## Sc3CuZn2N (space group Imma)
r2SCAN results
shear modulus: 71 GPa
Young modulus: 176 GPa